| Compound | Symmetry | Case | Method | Mean nearest-neighbour (NN) spacing [Å] | Slab thickness between the outermost nuclei [Å] | Shortest interatomic distance [Å] |
|---|---|---|---|---|---|---|
| (100)-oriented Sn2Te5 surface | C2/m, No. 12 | 17.5 Å slab | DFT-HSE06 | 2.842 | 15.24 | 2.781 |